amorphous InGaZnO4 (cooled at 3 K/ps), O atom (bonded to 1 In, 1 Ga and 1 Zn; 2.97 Å from the defect) at an O vacancy (charge +2; the missing O was bonded to 2 In, 1 Ga and 1 Zn; nearest metals In at 2.3 Å, Zn at 2.4 Å, In at 2.4 Å, Ga at 2.7 Å and Zn at 3.2 Å) / LAK on r²SCAN geometries (remark: such values missed their lab check; a learned potential made the glass) / ¹⁷O C_Q 4.86 MHz